DFT results

| Crystal | Symmetry | Case | Theory | Remark | Formation enthalpy [eV] |
|---|---|---|---|---|---|
| YMn2Ge2 | I4/mmm | neutral yttrium interstitial, supercell size: 25 atoms, reference: pure elements | PET-OMat-S (machine-learned potential) | - | 5.1 |
| Ni2VPO7 | Cm | neutral nickel-site vacancy, supercell size: 33 atoms, reference: pure elements | r²SCAN | - | 3.6 |
| V2Co2Au | P4/mbm | neutral cobalt-on-vanadium antisite defect, supercell size: 30 atoms, reference: pure elements | GGA-PBEsol | - | 0.9 |
| MnAu5Cu | P4/mmm | neutral manganese interstitial, supercell size: 28 atoms, reference: pure elements | vdW-DF-cx | doubtful: it includes the strain energy of another functional's geometry | -0.4 |
| ZnInGeN3 | P2_1 | neutral zinc-on-germanium antisite defect, supercell size: 36 atoms, reference: pure elements | LDA | doubtful: it includes the strain energy of another functional's geometry | 3.7 |
| TaNiGe | P-62m | neutral nickel-site vacancy, supercell size: 27 atoms, reference: pure elements | r²SCAN | - | 1.2 |
| Ga7P2As5 | Cm | neutral As-on-P antisite (site 2 of 2), 28-atom cell, from the pure elements | rMS-RPBEl | doubtful: it includes the strain energy of another functional's geometry | 0.1 |
| HfZrO4 (hafnium zirconate) | I4_1/a | neutral interstitial hydrogen, supercell size: 24 atoms, reference: pure elements | rev-vdW-DF2 | doubtful: it includes the strain energy of another functional's geometry | 3.2 |
| Ru4Ge3Si3 | C2 | neutral silicon-on-ruthenium antisite defect (site 3 of 5), supercell size: 40 atoms, reference: pure elements | HSE | doubtful: it includes the strain energy of another functional's geometry | 4.2 |
| YPd3Au4 | C2/m | neutral yttrium-on-palladium antisite defect (next to 8 Au and 4 Pd), supercell size: 32 atoms, reference: pure elements | rMS-RPBEl | doubtful: it includes the strain energy of another functional's geometry | -2.6 |
| TiWAl6 | C2/m | neutral Ti-on-Al antisite (next to 8 Al, 1 Ti and 3 W), 24-atom cell, from the pure elements | GGA-PBEsol | - | 0.8 |
| Ti2Rh9Zn | P4/mmm | neutral rhodium-on-titanium antisite defect, supercell size: 48 atoms, reference: pure elements | optPBE-vdW | doubtful: it includes the strain energy of another functional's geometry | 2.5 |
| CaPt2 | P6_3/mmc | neutral calcium-on-platinum antisite defect (site 1 of 2), in the platinum-rich limit, using a cell of 36 atoms | HSE | doubtful: it includes the strain energy of another functional's geometry | 3.4 |
| TiRuAl2 | F-43m | neutral aluminum-site vacancy (next to 4 Al and 4 Ti), supercell size: 32 atoms, reference: pure elements | LDA | doubtful: it includes the strain energy of another functional's geometry | 1.5 |
| Fe2NiGa | F-43m | neutral iron-site vacancy (next to 4 Fe and 4 Ni), supercell size: 32 atoms, reference: pure elements | GGA-PBEsol | - | 1.5 |
| Sc2Pt4AlGe | Amm2 | neutral Al-on-Pt antisite (next to 1 Al, 2 Ge, 4 Pt and 4 Sc), 24-atom cell, from the pure elements | r²SCAN | - | 1.1 |
| Y8P4Se3 | C2/m | neutral yttrium-site vacancy (next to 3 P and 2 Se), supercell size: 30 atoms, reference: pure elements | r²SCAN | - | 3.1 |
| RbK3Au2Sb2 | Pm | neutral Rb vacancy, 32-atom cell, from the pure elements | SevenNet-l3i5 (machine-learned potential) | - | 0.7 |
| Ti5Mo3N4 | Pmm2 | neutral N vacancy (next to 5 Mo and 1 Ti), 24-atom cell, from the pure elements | MACE-MPA-0 (machine-learned potential) | - | 2.0 |
| Mg2CdHgTe4 | I-4 | neutral magnesium interstitial, supercell size: 32 atoms, reference: pure elements | GGA-PBEsol | - | -0.4 |
| Ge7Si4C | Cm | neutral germanium-on-silicon antisite defect (site 4 of 4), supercell size: 36 atoms, reference: pure elements | HSE | doubtful: it includes the strain energy of another functional's geometry | 0.0 |
| LiYMo3O8 | P3m1 | neutral molybdenum-site vacancy, supercell size: 26 atoms, reference: pure elements | SCAN | doubtful: it includes the strain energy of another functional's geometry | 4.4 |
| GaAl3N4 | P-4m2 | neutral nitrogen-site vacancy (next to 2 Al and 2 Ga), supercell size: 32 atoms, reference: pure elements | GGA-PBEsol | - | 4.5 |
| Pb5Sn3SSe7 | Pm | neutral tin interstitial, supercell size: 32 atoms, reference: pure elements | LDA | doubtful: it includes the strain energy of another functional's geometry | 1.4 |
| Mg2Sc3Pd3 | P6_3/mcm | neutral palladium-on-magnesium antisite defect, supercell size: 32 atoms, reference: pure elements | PET-MAD-S 1.6 (machine-learned potential) | - | -0.4 |
| Pt2Zn3Sn2 | P6_3/mmc | neutral platinum-site vacancy (11-fold site), supercell size: 42 atoms, reference: pure elements | HSE | doubtful: it includes the strain energy of another functional's geometry | 2.4 |
| Y3Fe4Ga4 | I-42m | neutral yttrium-site vacancy, supercell size: 33 atoms, reference: pure elements | GGA-PBEsol | - | 2.8 |
| Nb2Ru3Sn2 | R3m | neutral ruthenium interstitial, supercell size: 28 atoms, reference: pure elements | GGA-PBEsol | - | 0.6 |
| CaTl2Br4 | P-1 | neutral thallium-site vacancy, supercell size: 35 atoms, reference: pure elements | vdW-DF3-opt2 | doubtful: it includes the strain energy of another functional's geometry | 2.4 |
| CrIr2Rh | I-4m2 | neutral iridium-site vacancy (site 1 of 2), supercell size: 32 atoms, reference: pure elements | r2SCAN+rVV10 | doubtful: it includes the strain energy of another functional's geometry | 2.5 |
| K3ReC4N4O2 | P-1 | neutral nitrogen-on-carbon antisite defect (site 1 of 2), supercell size: 28 atoms, reference: pure elements | MACE-MPA-0 (machine-learned potential) | - | 0.1 |
| Pt2Pd4B | Fddd | neutral boron-site vacancy, supercell size: 28 atoms, reference: pure elements | PET-OMat-S (machine-learned potential) | - | 1.5 |